Relaxed structures from a DFT study of an O vacancy near the interface of amorphous Al2O3 on monolayer MoS2

They can include metastable forms and reference structures, such as a clean host or a free molecule. Learned potentials proposed many of the starting structures, and made any amorphous part.

A periodic cell (Al60H8Mo16O93S32), relaxed in r2SCAN+rVV10:
209
Lattice="12.6898 0 0 0 10.9897 0 0 0 19.6064" pbc="T T T"
S 6.862 1.56 1.541
S 10.044 1.56 1.54
S 5.275 4.298 1.547
S 8.45 4.303 1.531
S 11.641 4.308 1.531
S 3.701 7.044 1.538
S 6.864 7.048 1.533
S 0.538 7.06 1.531
S 10.035 7.062 1.524
S 5.282 9.801 1.536
S 8.453 9.804 1.528
S 0.512 1.567 1.612
S 3.696 1.559 1.559
S 2.111 4.302 1.579
S 2.122 9.8 1.563
S 11.614 9.802 1.554
Mo 2.118 0.64 3.123
Mo 5.284 0.638 3.106
Mo 8.451 0.642 3.09
Mo 11.618 0.637 3.116
Mo 0.521 3.408 3.135
Mo 3.7 3.387 3.124
Mo 6.87 3.391 3.103
Mo 10.044 3.404 3.089
Mo 2.116 6.142 3.104
Mo 5.284 6.13 3.1
Mo 8.457 6.136 3.085
Mo 11.63 6.15 3.074
Mo 0.519 8.883 3.102
Mo 3.708 8.872 3.099
Mo 6.873 8.885 3.086
Mo 10.033 8.888 3.096
S 10.034 1.573 4.64
S 11.615 4.349 4.635
S 6.876 7.055 4.646
S 10.04 7.056 4.64
S 3.704 1.545 4.672
S 0.518 1.56 4.682
S 6.872 1.556 4.662
S 2.115 4.323 4.681
S 5.292 4.306 4.669
S 8.46 4.311 4.655
S 3.705 7.048 4.663
S 0.519 7.053 4.654
S 2.114 9.778 4.654
S 5.291 9.789 4.651
S 8.45 9.802 4.655
S 11.619 9.793 4.665
H 8.096 7.156 6.806
H 9.016 1.253 6.959
O 11.373 3.412 7.262
H 3.291 2.427 7.387
O 2.28 2.631 7.493
H 3.306 10.933 7.508
O 2.335 10.823 7.615
O 4.776 2.376 7.659
O 11.432 6.453 7.692
O 8.342 7.079 7.74
O 0.374 8.81 7.745
O 9.517 1.333 7.773
O 10.32 9.128 7.78
O 5.164 10.418 7.847
O 12.381 0.584 7.889
O 6.612 4.883 8.019
O 3.799 5.016 7.96
O 0.916 5.314 7.994
O 2.537 7.594 8.044
Al 11.196 1.927 8.052
Al 11.879 4.76 8.159
Al 0.446 7.052 8.207
Al 10.057 7.492 8.214
Al 5.233 3.929 8.338
Al 1.984 9.233 8.311
Al 11.757 9.894 8.262
Al 5.527 1.011 8.445
Al 1.342 1.318 8.36
Al 2.223 4.216 8.366
O 5.512 7.437 8.366
Al 3.908 6.656 8.582
Al 6.975 6.38 8.715
O 7.07 1.596 8.937
Al 5.538 9.132 8.93
O 0.49 2.726 9.298
Al 8.761 1.625 9.439
O 10.653 1.97 9.772
O 2.267 1.111 9.887
O 11.514 4.648 9.9
O 9.934 6.996 9.882
O 0 7.219 9.961
O 5.225 3.768 10.143
O 2.644 4.076 10.086
O 1.801 9.23 10.059
O 6.788 9.437 10.123
O 11.848 9.945 10.063
O 5.1 1.002 10.237
O 4.314 9.146 10.22
O 9.212 0.135 10.327
O 3.679 6.539 10.388
O 7.247 6.638 10.46
Al 1.752 2.696 10.643
Al 6.319 2.413 10.686
O 8.14 2.8 10.663
Al 11.784 3.032 10.749
Al 11.385 6.212 10.748
Al 10.965 0.278 10.886
Al 2.99 8.152 10.939
Al 0.278 8.739 10.893
Al 3.568 0.798 10.99
Al 3.985 4.826 11.139
Al 8.11 10.064 11.11
Al 8.828 7.056 11.343
O 12.332 1.27 11.461
Al 5.514 9.822 11.519
O 9.127 8.779 11.73
O 0.597 3.339 11.862
Al 6.26 6.697 11.986
O 2.881 2.056 12.061
O 10.142 6.143 12.12
Al 8.845 3.167 12.201
O 10.603 3.471 12.162
O 1.705 7.98 12.169
O 3.966 10.587 12.223
O 6.907 10.782 12.208
O 5.328 5.269 12.3
O 12.511 5.731 12.299
O 5.398 8.251 12.443
O 11.947 8.387 12.357
O 6.097 2.338 12.48
O 10.593 10.744 12.597
O 2.871 4.667 12.697
Al 0.593 1.711 12.902
O 7.833 4.38 12.888
O 7.73 6.997 12.92
Al 10.41 9.042 12.963
O 8.825 1.68 13.146
Al 1.032 4.542 13.153
Al 10.962 4.935 13.16
Al 0.406 7.209 13.189
O 1.413 0.176 13.584
Al 7.104 1.092 13.601
Al 6.234 3.839 13.631
Al 3.245 2.83 13.661
Al 3.164 10.87 13.738
Al 10.314 1.001 13.783
O 1.504 2.925 14.124
Al 8.118 5.728 14.087
Al 3.32 5.939 14.066
Al 4.715 8.09 14.113
O 11.987 1.589 14.162
O 1.468 6.02 14.221
O 4.521 3.792 14.408
O 12.211 4.373 14.379
O 9.746 5.031 14.471
O 9.588 8.656 14.503
O 3.735 1.301 14.594
O 12.032 7.195 14.743
O 3.726 9.531 14.739
O 6.929 2.523 14.789
O 7.094 10.682 14.797
O 6.59 5.265 14.876
Al 0.374 0.004 15.044
O 11.775 9.86 15.098
Al 7.825 8.735 15.15
O 9.807 0.466 15.329
O 6.059 8.228 15.306
Al 12.644 2.865 15.456
O 8.436 6.842 15.687
Al 10.256 7.131 15.732
Al 0.09 5.686 15.752
O 3.504 5.666 15.89
O 1.302 9.618 15.986
Al 4.534 4.268 16.122
Al 10.01 4.381 16.139
Al 12.598 8.445 16.057
O 0.65 1.312 16.234
Al 10.189 9.861 16.162
Al 4.159 1.421 16.334
O 10.876 2.847 16.328
Al 2.995 9.528 16.358
O 0.751 4.14 16.523
O 11.073 5.704 16.546
Al 7.069 2.723 16.552
Al 7.108 5.502 16.613
O 8.407 9.595 16.624
Al 7.157 10.973 16.587
O 0.986 7.05 16.688
O 5.806 1.276 16.812
Al 9.909 1.432 16.783
O 3.437 2.994 16.776
O 8.396 4.195 16.773
O 10.959 8.353 16.837
Al 5.565 8.066 17.036
O 3.127 0.164 17.137
O 5.965 4.052 17.053
O 8.204 1.453 17.18
Al 2.643 6.588 17.175
O 3.69 8.112 17.171
O 5.956 9.754 17.549
O 10.657 0.063 17.611
Al 2.092 3.845 17.623
O 6.318 6.68 17.615
Al 1.51 0.794 17.656
H 11.475 10.912 18.125
H 5.436 10.205 18.223
O 2.586 5.322 18.343
O 0.498 10.716 18.545
O 1.673 2.351 18.559
H 0.779 10.14 19.259
H 1.154 2.359 19.382

A periodic cell (Al60H8Mo16O93S32, charge +1, net moment 1 μB), relaxed in r2SCAN+rVV10:
209
Lattice="12.6898 0 0 0 10.9897 0 0 0 19.6064" pbc="T T T"
S 6.911 1.571 1.541
S 10.088 1.572 1.541
S 5.325 4.31 1.542
S 8.498 4.314 1.532
S 11.684 4.319 1.531
S 0.579 7.072 1.528
S 3.75 7.055 1.532
S 6.913 7.059 1.533
S 10.079 7.072 1.524
S 5.331 9.814 1.533
S 8.499 9.816 1.528
S 0.558 1.578 1.608
S 3.744 1.569 1.556
S 2.157 4.319 1.567
S 2.167 9.811 1.559
S 11.655 9.813 1.554
Mo 5.331 0.65 3.103
Mo 11.662 0.649 3.114
Mo 2.164 0.652 3.12
Mo 8.498 0.652 3.092
Mo 0.568 3.421 3.127
Mo 3.747 3.4 3.116
Mo 6.917 3.402 3.101
Mo 10.091 3.413 3.092
Mo 5.331 6.141 3.096
Mo 8.503 6.146 3.085
Mo 2.162 6.157 3.098
Mo 11.674 6.161 3.075
Mo 0.563 8.894 3.099
Mo 3.755 8.882 3.092
Mo 6.92 8.897 3.086
Mo 10.077 8.898 3.096
S 10.081 1.582 4.646
S 11.666 4.357 4.636
S 6.922 7.066 4.644
S 10.084 7.066 4.642
S 2.161 9.786 4.644
S 5.335 9.801 4.648
S 0.564 1.572 4.676
S 3.75 1.559 4.668
S 6.917 1.568 4.661
S 2.162 4.338 4.67
S 5.336 4.316 4.665
S 8.507 4.321 4.656
S 0.564 7.065 4.652
S 3.752 7.06 4.657
S 8.495 9.812 4.655
S 11.663 9.804 4.663
H 8.02 7.146 6.845
H 8.894 1.347 6.993
O 11.284 3.42 7.266
H 3.188 0.007 7.4
H 3.202 2.427 7.379
O 2.197 2.645 7.436
O 2.228 10.853 7.521
O 11.35 6.444 7.702
O 0.291 8.803 7.699
O 9.405 1.379 7.804
O 4.693 2.372 7.776
O 8.279 7.061 7.777
O 10.238 9.119 7.81
O 12.28 0.588 7.864
O 3.771 5.009 7.934
O 2.532 7.642 7.916
O 5.123 10.42 7.879
O 0.857 5.329 7.972
Al 11.104 1.937 8.057
O 6.576 4.85 8.12
Al 11.817 4.754 8.164
Al 0.345 7.056 8.174
Al 9.986 7.484 8.24
Al 1.918 9.244 8.193
Al 11.683 9.893 8.247
Al 1.246 1.329 8.295
Al 2.175 4.23 8.3
Al 5.18 3.923 8.415
O 5.486 7.43 8.37
Al 5.454 0.997 8.519
Al 3.859 6.674 8.479
Al 6.928 6.369 8.766
Al 5.518 9.122 8.934
O 6.98 1.603 9.053
O 0.401 2.715 9.267
Al 8.7 1.632 9.489
O 2.215 1.108 9.796
O 10.599 1.973 9.797
O 11.469 4.657 9.911
O 9.879 6.986 9.915
O 12.648 7.23 9.94
O 2.591 4.026 10.013
O 1.764 9.25 9.952
O 11.811 9.948 10.05
O 6.762 9.461 10.134
O 4.307 9.139 10.241
O 9.188 0.13 10.338
O 5.025 0.956 10.331
O 5.19 3.818 10.267
O 3.537 6.541 10.268
O 7.178 6.651 10.523
Al 1.669 2.666 10.591
O 8.094 2.796 10.731
Al 6.272 2.397 10.765
Al 11.738 3.04 10.752
Al 11.358 6.222 10.763
Al 2.929 8.169 10.823
Al 10.946 0.285 10.885
Al 0.256 8.756 10.857
Al 3.428 0.705 10.957
Al 3.867 4.863 11.051
Al 8.098 10.055 11.122
Al 8.796 7.049 11.382
O 12.335 1.255 11.452
Al 5.483 9.932 11.489
O 0.555 3.346 11.841
O 9.094 8.77 11.773
Al 6.21 6.832 12.034
O 2.686 1.905 12.066
O 1.704 8.045 12.094
Al 8.824 3.185 12.245
O 10.58 3.477 12.18
O 10.113 6.144 12.163
O 3.903 10.56 12.229
O 6.912 10.826 12.209
O 12.5 5.732 12.285
O 11.955 8.372 12.344
O 4.926 5.7 12.412
O 5.462 8.407 12.519
O 6.047 2.317 12.571
O 2.885 4.426 12.574
O 10.575 10.742 12.603
Al 0.637 1.691 12.877
O 7.714 4.374 12.885
O 7.69 6.991 12.978
Al 10.43 9.031 12.964
Al 1.049 4.533 13.119
Al 0.484 7.195 13.143
O 8.821 1.699 13.2
Al 10.972 4.936 13.173
O 1.4 0.146 13.622
Al 7.13 1.032 13.634
Al 3.235 2.794 13.591
Al 3.141 10.885 13.742
Al 10.33 1.005 13.794
Al 6.295 3.695 13.8
Al 3.583 5.679 13.83
O 1.71 6.033 13.986
O 1.508 2.922 14.126
Al 8.099 5.697 14.105
O 12.005 1.594 14.152
Al 4.845 8.308 14.168
O 4.496 3.859 14.36
O 12.256 4.418 14.39
O 9.701 4.907 14.451
O 9.631 8.595 14.513
O 3.778 1.315 14.563
O 12.134 7.149 14.724
O 3.744 9.575 14.78
O 7.115 10.62 14.821
O 6.95 2.435 14.881
O 6.594 5.2 14.929
Al 0.373 0.002 15.065
O 11.797 9.833 15.084
Al 7.88 8.7 15.174
O 9.833 0.446 15.341
Al 12.67 2.856 15.437
O 6.11 8.213 15.378
O 3.717 5.828 15.691
O 8.453 6.794 15.695
Al 10.256 7.141 15.749
Al 0.049 5.658 15.801
Al 12.648 8.415 16.021
O 1.322 9.608 16.01
Al 4.536 4.324 16.144
Al 9.987 4.342 16.138
O 0.656 1.312 16.247
Al 10.247 9.851 16.185
Al 4.185 1.425 16.319
O 10.887 2.834 16.326
Al 3.007 9.555 16.405
O 0.752 4.133 16.538
O 11.04 5.689 16.522
O 1.046 6.997 16.63
O 8.466 9.56 16.637
Al 7.195 10.928 16.625
Al 7.072 2.669 16.652
O 3.442 3.004 16.691
Al 7.119 5.451 16.67
Al 9.938 1.411 16.8
O 8.394 4.146 16.826
O 11.021 8.327 16.833
O 5.818 1.23 16.85
Al 2.739 6.594 17.009
O 3.137 0.195 17.134
O 5.952 4.011 17.079
Al 5.602 8.047 17.108
O 8.232 1.402 17.223
O 3.734 8.132 17.164
O 10.712 0.046 17.61
Al 2.122 3.821 17.593
O 6.023 9.724 17.612
Al 1.52 0.805 17.672
O 6.34 6.642 17.654
O 2.808 5.291 18.126
H 11.521 10.898 18.144
H 5.55 10.167 18.326
O 1.723 2.36 18.561
O 0.524 10.713 18.554
H 0.796 10.173 19.299
H 1.242 2.371 19.41

A periodic cell (Al60H8Mo16O93S32, charge +1, net moment 1 μB), relaxed in r2SCAN+rVV10:
209
Lattice="12.6898 0 0 0 10.9897 0 0 0 19.6064" pbc="T T T"
S 6.86 1.564 1.541
S 10.036 1.564 1.542
S 5.277 4.304 1.54
S 8.447 4.308 1.532
S 11.63 4.314 1.529
S 0.526 7.068 1.529
S 3.701 7.051 1.532
S 6.863 7.054 1.534
S 10.028 7.067 1.526
S 5.281 9.807 1.534
S 8.448 9.808 1.53
S 0.503 1.57 1.609
S 3.694 1.561 1.554
S 2.106 4.316 1.558
S 2.117 9.804 1.561
S 11.604 9.807 1.554
Mo 2.113 0.646 3.119
Mo 5.28 0.643 3.103
Mo 8.446 0.646 3.093
Mo 11.609 0.642 3.116
Mo 0.515 3.415 3.122
Mo 3.697 3.394 3.11
Mo 6.866 3.395 3.1
Mo 10.04 3.407 3.092
Mo 5.281 6.135 3.096
Mo 8.452 6.139 3.087
Mo 2.11 6.152 3.096
Mo 11.622 6.154 3.075
Mo 0.512 8.889 3.099
Mo 3.704 8.877 3.093
Mo 6.869 8.89 3.088
Mo 10.026 8.892 3.098
S 10.029 1.577 4.647
S 11.615 4.349 4.635
S 6.87 7.058 4.647
S 10.034 7.059 4.644
S 2.11 9.782 4.645
S 5.284 9.795 4.649
S 0.513 1.568 4.674
S 3.699 1.555 4.665
S 6.865 1.562 4.662
S 2.111 4.331 4.664
S 5.284 4.309 4.663
S 8.455 4.314 4.656
S 0.514 7.058 4.651
S 3.701 7.054 4.656
S 8.444 9.806 4.658
S 11.613 9.798 4.665
H 8.037 7.134 6.851
H 8.909 1.341 7.006
O 11.289 3.412 7.276
H 3.204 2.413 7.382
O 2.198 2.632 7.437
H 3.195 10.981 7.411
O 2.235 10.837 7.531
O 11.361 6.435 7.714
O 0.298 8.794 7.717
O 9.416 1.372 7.819
O 4.695 2.359 7.769
O 8.29 7.048 7.782
O 10.245 9.11 7.817
O 12.283 0.576 7.875
O 3.775 4.999 7.938
O 2.528 7.625 7.939
O 5.132 10.409 7.881
O 0.863 5.316 7.982
Al 11.116 1.933 8.079
O 6.582 4.839 8.108
Al 11.824 4.744 8.178
Al 0.359 7.045 8.19
Al 1.924 9.233 8.217
Al 1.249 1.317 8.301
Al 2.182 4.216 8.303
Al 9.997 7.475 8.25
Al 11.688 9.883 8.262
Al 5.187 3.909 8.408
O 5.492 7.417 8.371
Al 5.457 0.988 8.522
Al 3.864 6.662 8.495
Al 6.935 6.354 8.764
Al 5.528 9.109 8.935
O 6.982 1.595 9.053
O 0.396 2.701 9.272
Al 8.698 1.62 9.501
O 2.215 1.099 9.8
O 10.598 1.965 9.814
O 11.473 4.648 9.925
O 9.891 6.981 9.925
O 2.593 4.006 10.014
O 12.658 7.217 9.956
O 1.771 9.241 9.975
O 6.768 9.451 10.139
O 11.814 9.935 10.065
O 4.312 9.119 10.235
O 9.191 0.119 10.349
O 5.02 0.952 10.332
O 5.194 3.805 10.255
O 3.549 6.525 10.284
O 7.188 6.635 10.52
Al 1.663 2.654 10.598
O 8.084 2.774 10.749
Al 6.262 2.39 10.78
Al 11.733 3.031 10.77
Al 11.366 6.213 10.777
Al 2.94 8.156 10.843
Al 10.949 0.274 10.897
Al 0.263 8.744 10.876
Al 3.426 0.698 10.963
Al 3.875 4.838 11.05
Al 8.096 10.051 11.135
Al 8.803 7.042 11.387
O 12.339 1.244 11.462
Al 5.483 9.912 11.489
O 9.099 8.765 11.781
O 0.553 3.338 11.851
Al 6.22 6.804 12.032
O 2.671 1.884 12.08
O 1.711 8.027 12.111
O 10.573 3.463 12.195
O 10.118 6.134 12.172
O 3.894 10.533 12.219
O 6.9 10.828 12.211
Al 8.812 3.177 12.262
O 12.504 5.72 12.305
O 4.96 5.644 12.412
O 11.963 8.36 12.365
O 5.468 8.382 12.509
O 6.005 2.328 12.586
O 2.892 4.404 12.566
O 10.577 10.734 12.615
Al 0.645 1.678 12.886
O 7.701 4.361 12.894
O 7.7 6.984 12.973
Al 10.433 9.022 12.973
Al 1.058 4.516 13.131
O 8.807 1.69 13.216
Al 10.971 4.923 13.185
Al 0.499 7.176 13.162
O 1.397 0.127 13.634
Al 7.107 1.038 13.644
Al 3.244 2.783 13.61
Al 3.137 10.859 13.734
Al 10.319 0.999 13.802
Al 6.253 3.717 13.834
Al 3.623 5.631 13.825
O 1.723 5.999 14.007
O 1.506 2.909 14.14
Al 8.102 5.689 14.101
O 12.002 1.58 14.16
Al 4.837 8.27 14.158
O 4.442 3.881 14.434
O 12.253 4.404 14.407
O 3.792 1.285 14.545
O 9.698 4.897 14.459
O 9.636 8.589 14.524
O 12.157 7.14 14.748
O 3.737 9.548 14.774
O 7.11 10.621 14.826
O 6.92 2.434 14.886
O 6.605 5.211 14.918
O 11.795 9.822 15.107
Al 0.366 10.98 15.073
Al 7.877 8.689 15.176
O 9.831 0.437 15.35
Al 12.647 2.839 15.444
O 6.104 8.211 15.373
O 3.804 5.943 15.626
O 8.448 6.799 15.697
Al 0.033 5.642 15.814
Al 10.24 7.137 15.771
Al 12.643 8.402 16.041
O 1.321 9.584 16.021
Al 9.958 4.336 16.15
Al 10.242 9.844 16.195
O 0.646 1.298 16.259
Al 4.19 1.394 16.296
O 10.866 2.829 16.334
Al 4.376 4.384 16.331
Al 3.009 9.543 16.399
O 11.023 5.68 16.532
O 0.716 4.116 16.574
O 8.461 9.553 16.641
Al 7.192 10.923 16.627
Al 7.034 2.668 16.653
O 3.38 2.912 16.68
Al 7.073 5.436 16.657
O 1.052 6.959 16.673
Al 9.919 1.405 16.808
O 8.359 4.143 16.831
O 5.809 1.214 16.862
Al 2.77 6.608 16.929
O 11.018 8.317 16.852
O 3.14 0.17 17.132
O 5.9 4.009 17.07
Al 5.603 8.045 17.103
O 8.214 1.405 17.224
O 3.731 8.137 17.186
O 10.694 0.042 17.626
Al 2.088 3.737 17.577
O 6.026 9.717 17.618
Al 1.522 0.771 17.671
O 6.318 6.632 17.656
O 3.047 5.151 17.857
H 11.505 10.895 18.156
H 5.523 10.174 18.303
O 1.697 2.321 18.59
O 0.517 10.69 18.558
H 0.793 10.136 19.291
H 1.175 2.32 19.417

A periodic cell (Al60H8Mo16O93S32, charge +1, net moment 1 μB), relaxed in r2SCAN+rVV10:
209
Lattice="12.6898 0 0 0 10.9897 0 0 0 19.6064" pbc="T T T"
S 3.718 1.631 1.538
S 6.886 1.63 1.537
S 10.057 1.629 1.542
S 2.125 4.381 1.547
S 5.303 4.374 1.531
S 8.471 4.377 1.53
S 11.65 4.381 1.527
S 0.545 7.134 1.525
S 3.726 7.118 1.526
S 6.889 7.124 1.537
S 10.048 7.135 1.53
S 5.307 9.872 1.538
S 8.47 9.872 1.537
S 0.516 1.637 1.609
S 2.139 9.869 1.553
S 11.616 9.87 1.561
Mo 2.136 0.721 3.102
Mo 5.302 0.713 3.096
Mo 8.468 0.712 3.095
Mo 11.63 0.706 3.117
Mo 0.537 3.484 3.119
Mo 3.719 3.462 3.097
Mo 6.888 3.462 3.095
Mo 10.062 3.473 3.091
Mo 2.134 6.218 3.088
Mo 5.304 6.201 3.091
Mo 8.474 6.205 3.089
Mo 11.645 6.219 3.075
Mo 3.732 8.943 3.09
Mo 0.529 8.954 3.096
Mo 6.891 8.958 3.096
Mo 10.047 8.956 3.108
S 10.052 1.644 4.647
S 11.638 4.415 4.636
S 0.539 7.122 4.646
S 3.724 7.117 4.649
S 10.059 7.12 4.648
S 2.134 9.853 4.624
S 0.537 1.636 4.668
S 3.722 1.629 4.651
S 6.885 1.631 4.658
S 2.136 4.396 4.657
S 5.304 4.373 4.655
S 8.476 4.378 4.655
S 6.889 7.122 4.65
S 5.303 9.87 4.654
S 8.465 9.875 4.665
S 11.637 9.863 4.669
H 2.301 10.843 6.595
H 8.201 7.066 6.824
H 8.841 1.44 6.997
O 11.344 3.425 7.259
H 3.246 2.303 7.399
O 2.246 2.563 7.434
O 2.238 10.853 7.563
O 11.486 6.441 7.722
O 10.381 9.104 7.744
O 12.277 0.593 7.838
O 9.377 1.445 7.791
O 4.756 2.226 7.756
O 8.433 6.949 7.757
O 0.461 8.782 7.758
O 6.675 4.683 7.95
O 3.856 4.901 7.93
O 2.681 7.598 7.928
Al 11.096 1.939 8.037
O 0.971 5.286 8.004
Al 11.919 4.737 8.173
Al 0.492 7.03 8.213
Al 10.118 7.488 8.239
Al 11.816 9.868 8.238
O 5.138 10.147 8.219
Al 1.25 1.295 8.318
Al 2.256 4.135 8.312
Al 2.113 9.215 8.254
Al 5.272 3.791 8.355
Al 3.947 6.557 8.516
O 5.612 7.244 8.528
Al 5.409 0.826 8.593
Al 7.08 6.156 8.68
O 6.968 1.417 9.12
O 0.428 2.706 9.255
Al 5.664 8.886 9.257
Al 8.696 1.56 9.497
O 2.158 0.99 9.841
O 10.622 1.963 9.784
O 11.515 4.674 9.907
O 10.045 7.138 9.943
O 2.69 3.831 10
O 0.114 7.217 9.974
O 2.009 9.198 10.018
O 11.966 9.943 10.042
O 5.327 3.825 10.225
O 9.286 0.055 10.273
O 4.92 1.036 10.342
O 3.48 6.373 10.261
O 7.487 6.276 10.408
O 6.939 9.277 10.385
Al 1.649 2.57 10.609
O 8.072 2.726 10.74
Al 11.75 3.041 10.73
O 4.595 8.747 10.695
Al 6.243 2.278 10.788
Al 11.453 6.248 10.769
Al 11.022 0.255 10.858
Al 3.03 7.996 10.931
Al 0.389 8.752 10.887
Al 3.4 0.613 11.011
Al 3.897 4.736 11.021
Al 8.241 10.079 11.235
O 12.395 1.238 11.432
Al 8.911 7.129 11.385
O 0.555 3.339 11.83
Al 5.673 9.782 11.813
Al 6.684 5.783 11.899
O 9.214 8.798 11.932
O 2.607 1.809 12.118
O 10.57 3.446 12.138
O 10.173 6.111 12.121
O 1.766 8.006 12.15
O 7.022 0.039 12.16
Al 8.801 3.238 12.219
O 12.546 5.722 12.286
O 3.978 10.52 12.292
O 5.016 5.523 12.371
O 12.033 8.406 12.362
O 2.902 4.355 12.54
O 5.892 2.363 12.612
O 10.548 10.815 12.585
O 7.51 4.385 12.726
O 7.748 6.84 12.848
Al 0.663 1.662 12.881
Al 1.06 4.508 13.104
Al 10.958 4.905 13.143
Al 0.529 7.171 13.154
O 6.077 8.839 13.233
Al 10.576 9.112 13.154
O 8.756 1.835 13.262
Al 7.046 1.181 13.633
Al 3.203 2.747 13.623
O 1.371 0.097 13.661
Al 10.274 1.099 13.742
Al 3.618 5.6 13.802
Al 3.122 10.803 13.773
Al 6.108 3.74 13.868
O 1.756 5.96 13.991
O 11.972 1.589 14.123
O 1.47 2.909 14.143
Al 8.078 5.728 14.167
O 9.571 4.719 14.319
Al 4.857 8.23 14.295
O 12.208 4.412 14.377
O 4.338 3.899 14.482
O 3.746 1.259 14.578
O 9.453 8.587 14.573
O 12.204 7.146 14.69
O 3.607 9.458 14.835
O 6.848 2.518 14.902
O 6.539 5.225 14.87
Al 7.49 9.091 14.858
O 11.676 9.76 14.874
O 6.933 10.834 14.854
Al 0.248 10.97 15.029
O 9.759 0.459 15.262
Al 12.571 2.848 15.42
O 3.822 6.048 15.599
O 6.031 8.249 15.601
Al 12.644 5.656 15.773
O 8.402 6.53 15.807
Al 10.004 7.196 15.905
Al 12.551 8.38 15.977
Al 9.832 4.348 16.074
O 1.155 9.619 16.074
Al 10.053 9.842 16.08
O 0.518 1.288 16.24
Al 4.101 1.4 16.331
O 10.776 2.848 16.272
Al 4.274 4.436 16.379
O 10.915 5.712 16.42
Al 2.873 9.534 16.445
O 8.276 9.604 16.506
O 0.616 4.131 16.562
Al 9.833 1.417 16.739
Al 6.962 2.711 16.673
O 3.298 2.921 16.685
Al 7.017 5.465 16.666
O 0.986 6.963 16.665
Al 7.071 10.979 16.708
O 8.274 4.099 16.843
O 10.934 8.381 16.807
O 5.718 1.268 16.922
Al 2.717 6.649 16.893
O 3.025 0.177 17.144
O 5.818 4.055 17.059
O 8.143 1.418 17.216
Al 5.569 8.076 17.283
O 3.638 8.168 17.282
O 10.602 0.022 17.508
Al 1.992 3.743 17.547
Al 1.397 0.777 17.656
O 2.992 5.153 17.767
O 6.261 6.612 17.753
O 5.979 9.771 17.788
H 11.371 10.851 18.088
H 5.459 10.23 18.458
O 1.586 2.34 18.562
O 0.392 10.753 18.607
H 0.685 10.103 19.247
H 1.073 2.335 19.395
